Computed values

W-Co-Pt compound WCoPt (#44) | PET-OMat-S (machine-learned potential) | bulk modulus B0 257 GPa
TlHgInCl₆ (thallium mercury indium chloride) (#149) | PBEsol | bulk modulus B0 20 GPa
Nb₂Mo₆CN₇ (#156) | PET-OMat-S (machine-learned potential) | bulk modulus B0 341 GPa
Co-Au-Sn compound CoAuSn₄ (#166) | SevenNet-0 (machine-learned potential) | bulk modulus B0 72 GPa